hydroxylated anatase TiO2(001) surface (4.7 terminal OH/nm²), Al atom (bonded to 2 C and Cl, and to O of the surface) of intact adsorbed AlMe2Cl, adsorption density 0.78 nm⁻² | r2SCAN on r2SCAN+rVV10 geometries (remark: the real surface's full reconstruction is left out; at best metastable, as a reacted form is lower) | ground-state QTAIM charge of Al 2.35 e | net Bader charge of the core-ionized aluminum atom, core-hole charge included 2.50 e | change in adsorbate Bader electron population from the ground state to the core-hole state (overestimates electron transfer) 0.16
AlN (aluminum nitride), Ga_Al-Ti_Al associate, in the q = +1 charge state | DFT (r2SCAN) | Bader effective charge of an individual Al atom at a distance of 4.1 Å from the defect center 2.41 e | Bader effective charge of an individual N atom at a distance of 4.4 Å from the defect center -2.41 e | mean Bader charge per atom for 4 Al atoms lying 4.5 Å from the defect center 2.42 e